Computed values

HSE06 on r²SCAN geometries predicts that an O atom (bonded to 3 In and 1 Ga; 2.88 Å from the defect) at an O vacancy holding one H (charge -1; as H on metal; the missing O was bonded to 3 Ga; nearest metals Ga at 1.9 Å, Ga at 2.4 Å, Ga at 2.5 Å, Ga at 2.7 Å and Zn at 3.4 Å) in a-InGaZnO4 (cooling rate 3 K/ps) (remark: such values missed their lab check; a learned potential made the glass; it may ionize in a larger cell; metals trap two of the electrons, and in HSE06 such forms are almost never as stable as charge +1) has a ¹⁷O quadrupole coupling constant (C_Q) of 2.31 MHz.